Computed values

At the r²SCAN level, KCdFBrCl [P1, triclinic] shows an energy relative to the Pm order with 57% unlike pairs of 0.271 meV/atom.